| Compound | Case | Functional | Remark | Result |
|---|---|---|---|---|
| polar orthorhombic (Pca21) HfO2 with Al on 6.25% of the cation sites and Ta on 6.25% of the cation sites | (001) film at -2% biaxial strain, one quasi-random Hf28Al2Ta2O64 cell, uniform polarization reversal with the polar and spacer layers swapping roles | DFT-PBEsol | not checked against measurements | switching barrier 81.2 meV per formula unit; energy of the reversed state relative to the start, with the dopants left in place 8.8 meV per formula unit; spontaneous polarization (half the charge switched along c) 57.1 μC/cm² |
| wurtzite AlN alloyed with Zn and Hf at 8.33% and 8.33% of the cation sites, respectively | (0001) film at +1% biaxial strain, one quasi-random Al40Zn4Hf4N48 cell, uniform polarization reversal through the layered hexagonal structure | DFT-r2SCAN | not checked against measurements | switching barrier 297.5 meV per formula unit; energy of the reversed state relative to the start, with the dopants left in place 1.0 meV per formula unit; spontaneous polarization (half the charge switched along c) 120.4 μC/cm² |
| Nd-doped polar orthorhombic ZrO₂ (Pca2₁) with Nd on 6.25% of cation sites and charge-compensating vacancies on 1.56% of O sites | (111) film at 0% biaxial strain, one quasi-random Zr30Nd2O63 cell, uniform polarization reversal through the tetragonal structure | DFT (LDA) | not checked against measurements | switching barrier 39.4 meV per formula unit; energy of the reversed state relative to the start, with the dopants left in place 27.1 meV per formula unit; spontaneous polarization (half the charge switched along c) 49.0 μC/cm² |
| polar orthorhombic (Pca21) ZrO2 with La on 6.25% of the cation sites and compensating vacancies on 1.56% of the O sites | (001) film at 0% biaxial strain, one quasi-random Zr30La2O63 cell, uniform polarization reversal with the polar and spacer layers swapping roles | DFT-r2SCAN | not checked against measurements | switching barrier 32.8 meV per formula unit; energy of the reversed state relative to the start, with the dopants left in place 21.7 meV per formula unit; spontaneous polarization (half the charge switched along c) 36.9 μC/cm² |
| polar orthorhombic (Pca21) HfO2 with La on 6.25% of the cation sites and compensating vacancies on 1.56% of the O sites | (111) film at +2% biaxial strain, one quasi-random Hf30La2O63 cell, uniform polarization reversal through the tetragonal structure | r2SCAN+rVV10 | not checked against measurements; the tetragonal structure is distorted | switching barrier 57.6 meV per formula unit; energy of the reversed state relative to the start, with the dopants left in place 39.5 meV per formula unit; spontaneous polarization (half the charge switched along c) 42.5 μC/cm²; spontaneous polarization (normal to the film) 24.1 μC/cm² |
| Sr-doped polar orthorhombic HfO₂ (Pca2₁) with Sr on 6.25% of cation sites and charge-compensating vacancies on 3.12% of O sites | (001) film at 0% biaxial strain, one quasi-random Hf30Sr2O62 cell, uniform polarization reversal with oxygen crossing the cation planes, through Pbcm | DFT-PBEsol | not checked against measurements | switching barrier 145.1 meV per formula unit; energy of the reversed state relative to the start, with the dopants left in place 0.0 meV per formula unit; spontaneous polarization (half the charge switched along c) 63.3 μC/cm² |
| wurtzite ZnO doped with Sn (4.17% of cation sites), charge-compensated by cation vacancies (4.17% of cation sites) | stress-free, one quasi-random Zn44Sn2O48 cell, lowest unconstrained path found for polarization reversal in 48 formula units | HSE06 on r2SCAN+rVV10 geometries | not checked against measurements | switching barrier 39.8 meV per formula unit |
| wurtzite AlN with In on 8.33% of the cation sites and Lu on 8.33% of the cation sites | stress-free, one quasi-random Al40In4Lu4N48 cell, uniform polarization reversal through the layered hexagonal structure | DFT-r2SCAN | not checked against measurements | switching barrier 262.8 meV per formula unit; energy of the reversed state relative to the start, with the dopants left in place 4.5 meV per formula unit; spontaneous polarization (half the charge switched along c) 126.3 μC/cm² |
| Pca2₁ HfO₂ with 6.25% Y on cation sites and 3.12% H on anion sites | stress-free, one quasi-random Hf30Y2O62H2 cell, lowest unconstrained path found for polarization reversal in 32 formula units | HSE06 on r2SCAN+rVV10 geometries | not checked against measurements | switching barrier 55.9 meV per formula unit |
| ZrO₂ in the polar orthorhombic Pca2_1 phase | (011) film at 0% biaxial strain, uniform polarization reversal through the tetragonal structure | DFT-PBEsol | not checked against measurements | switching barrier 43.2 meV per formula unit; spontaneous polarization (half the charge switched along c) 54.5 μC/cm² |
| HfO₂ (orthorhombic, Pca21, polar) with 3.12% of the anions replaced by S | stress-free, Hf32O62S2 cell, lowest unconstrained path found for polarization reversal in 32 formula units | HSE06 on r2SCAN+rVV10 geometries | not checked against measurements; the saddle is unconfirmed | switching barrier 42.7 meV per formula unit |
| In-doped polar orthorhombic ZrO₂ (Pca2₁) with In on 6.25% of cation sites and charge-compensating vacancies on 1.56% of O sites | (111) film at +2% biaxial strain, one quasi-random Zr30In2O63 cell, uniform polarization reversal with oxygen crossing the cation planes, through Pbcm | HSE06 on r2SCAN+rVV10 geometries | not checked against measurements | switching barrier 195.5 meV per formula unit |
| Mg-doped polar orthorhombic Hf₀.₇₅Zr₀.₂₅O₂ (Pca2₁) with Mg on 3.12% of cation sites and charge-compensating vacancies on 1.56% of O sites | stress-free, one quasi-random Hf23Zr8MgO63 cell, uniform polarization reversal through the tetragonal structure | r2SCAN+rVV10 | not checked against measurements | switching barrier 57.7 meV per formula unit; energy of the reversed state relative to the start, with the dopants left in place 9.2 meV per formula unit; spontaneous polarization (half the charge switched along c) 50.1 μC/cm² |
| polar Pca2₁ HfO₂ with cation-site fractions of 6.25% Ca and 6.25% W | stress-free, one quasi-random Hf28Ca2W2O64 cell, uniform polarization reversal with the polar and spacer layers swapping roles | HSE06 on r2SCAN+rVV10 geometries | not checked against measurements; may be too low, as this method's own top may lie elsewhere; another path to the same state is lower | switching barrier 21.6 meV per formula unit |
| Sr-doped polar orthorhombic Hf₀.₅Zr₀.₅O₂ (Pca2₁) with Sr on 6.25% of cation sites and charge-compensating vacancies on 3.12% of O sites | (111) film at 0% biaxial strain, one quasi-random Hf15Zr15Sr2O62 cell, lowest unconstrained path found for polarization reversal in 32 formula units | DFT-r2SCAN | not checked against measurements | switching barrier 29.4 meV per formula unit |
| Hf₀.₂₅Zr₀.₇₅O₂:Ti (Pca2₁, Ti on 3.12% of cation sites) | stress-free, one quasi-random Zr24Hf7TiO64 cell, lowest unconstrained path found for polarization reversal in 32 formula units | DFT-r2SCAN | not checked against measurements; its saddle is one of uniform reversal | switching barrier 42.2 meV per formula unit |
| wurtzite AlN alloyed with Ga and Y at 8.33% and 8.33% of the cation sites, respectively | stress-free, one quasi-random Al40Ga4Y4N48 cell, lowest unconstrained path found for polarization reversal in 48 formula units | DFT (LDA) | not checked against measurements | switching barrier 80.1 meV per formula unit |
| cadmium-doped wurtzite ZnO (25% of cation sites) | (0001) film at +2% biaxial strain, one quasi-random Zn36Cd12O48 cell, uniform polarization reversal through the layered hexagonal structure | DFT-PBEsol | not checked against measurements | switching barrier 143.1 meV per formula unit; energy of the reversed state relative to the start, with the dopants left in place 0.6 meV per formula unit; spontaneous polarization (half the charge switched along c) 70.8 μC/cm² |
| HfO₂:Ti (Pca2₁, Ti on 12.5% of cation sites) | (111) film at -2% biaxial strain, one quasi-random Hf28Ti4O64 cell, uniform polarization reversal with oxygen crossing the cation planes, through Pbcm | DFT-r2SCAN | not checked against measurements | switching barrier 129.8 meV per formula unit; energy of the reversed state relative to the start, with the dopants left in place -4.8 meV per formula unit; spontaneous polarization (half the charge switched along c) 68.8 μC/cm² |
| wurtzite ZnS with Cd on 8.33% of the cation sites | stress-free, one quasi-random Zn44Cd4S48 cell, lowest unconstrained path found for polarization reversal in 48 formula units | DFT-r2SCAN | not checked against measurements | switching barrier 77.0 meV per formula unit |
| wurtzite AlN alloyed with Ga and Gd at 8.33% and 8.33% of the cation sites, respectively | stress-free, one quasi-random Al40Ga4Gd4N48 cell, lowest unconstrained path found for polarization reversal in 48 formula units | DFT (LDA) | not checked against measurements | switching barrier 80.2 meV per formula unit |
| Mg-doped polar orthorhombic ZrO₂ (Pca2₁) with Mg on 6.25% of cation sites and charge-compensating vacancies on 3.12% of O sites | (001) film at +2% biaxial strain, one quasi-random Zr30Mg2O62 cell, uniform polarization reversal with the polar and spacer layers swapping roles | DFT-r2SCAN | not checked against measurements | switching barrier 17.1 meV per formula unit; energy of the reversed state relative to the start, with the dopants left in place 13.9 meV per formula unit; spontaneous polarization (half the charge switched along c) 33.8 μC/cm² |
| polar orthorhombic (Pca21) HfO2 with Y on 3.12% of the cation sites and P on 3.12% of the cation sites | stress-free, one quasi-random Hf30YPO64 cell, uniform polarization reversal with oxygen crossing the cation planes, through Pbcm | DFT-PBEsol | not checked against measurements | switching barrier 171.4 meV per formula unit; energy of the reversed state relative to the start, with the dopants left in place 3.2 meV per formula unit; spontaneous polarization (half the charge switched along c) 74.0 μC/cm² |
| wurtzite AlN alloyed with Be and Ti at 12.5% and 12.5% of the cation sites, respectively | stress-free, one quasi-random Al36Be6Ti6N48 cell, lowest unconstrained path found for polarization reversal in 48 formula units | DFT (LDA) | not checked against measurements | switching barrier 69.0 meV per formula unit |
| wurtzite AlN alloyed with Mg and Zr at 16.7% and 16.7% of the cation sites, respectively | (0001) film at +3% biaxial strain, one quasi-random Al32Mg8Zr8N48 cell, uniform polarization reversal through the layered hexagonal structure | DFT (LDA) | not checked against measurements | switching barrier 57.4 meV per formula unit; energy of the reversed state relative to the start, with the dopants left in place -6.8 meV per formula unit; spontaneous polarization (half the charge switched along c) 89.9 μC/cm² |
| wurtzite GaN alloyed with Mg and Sn at 4.17% and 4.17% of the cation sites, respectively | stress-free, one quasi-random Ga44Mg2Sn2N48 cell, lowest unconstrained path found for polarization reversal in 48 formula units | DFT-PBEsol | not checked against measurements | switching barrier 106.6 meV per formula unit |
| polar orthorhombic (Pca21) HfO2 with Nd on 6.25% of the cation sites and compensating vacancies on 1.56% of the O sites | (001) film at 0% biaxial strain, one quasi-random Hf30Nd2O63 cell, uniform polarization reversal with the polar and spacer layers swapping roles | r2SCAN+rVV10 | not checked against measurements | switching barrier 55.1 meV per formula unit; energy of the reversed state relative to the start, with the dopants left in place 25.3 meV per formula unit; spontaneous polarization (half the charge switched along c) 48.3 μC/cm² |
| wurtzite AlN alloyed with Ca and Hf at 8.33% and 8.33% of the cation sites, respectively | (0001) film at +2% biaxial strain, one quasi-random Al40Ca4Hf4N48 cell, lowest unconstrained path found for polarization reversal in 48 formula units | DFT (LDA) | not checked against measurements | switching barrier 62.4 meV per formula unit |
| polar Pca2₁ ZrO₂ with cation-site fractions of 6.25% La and 6.25% Nb | (001) film at 0% biaxial strain, one quasi-random Zr28La2Nb2O64 cell, uniform polarization reversal through the tetragonal structure | DFT-r2SCAN | not checked against measurements | switching barrier 23.5 meV per formula unit; energy of the reversed state relative to the start, with the dopants left in place -6.1 meV per formula unit; spontaneous polarization (half the charge switched along c) 48.4 μC/cm² |
| wurtzite GaN with Zn on 16.7% of the cation sites and Si on 16.7% of the cation sites | (0001) film at +2% biaxial strain, one quasi-random Ga32Zn8Si8N48 cell, uniform polarization reversal through the layered hexagonal structure | DFT-r2SCAN | not checked against measurements | switching barrier 480.2 meV per formula unit; energy of the reversed state relative to the start, with the dopants left in place 1.5 meV per formula unit; spontaneous polarization (half the charge switched along c) 129.3 μC/cm² |
| Hf₀.₅Zr₀.₅O₂:Sn (Pca2₁, Sn on 6.25% of cation sites) | (111) film at +2% biaxial strain, one quasi-random Hf15Zr15Sn2O64 cell, uniform polarization reversal through the tetragonal structure | HSE06 on r2SCAN+rVV10 geometries | not checked against measurements | switching barrier 49.0 meV per formula unit |
| wurtzite GaN alloyed with Be and Zr at 8.33% and 8.33% of the cation sites, respectively | stress-free, one quasi-random Ga40Be4Zr4N48 cell, uniform polarization reversal through the layered hexagonal structure | r2SCAN+rVV10 | not checked against measurements | switching barrier 365.0 meV per formula unit; energy of the reversed state relative to the start, with the dopants left in place -6.0 meV per formula unit; spontaneous polarization (half the charge switched along c) 129.7 μC/cm² |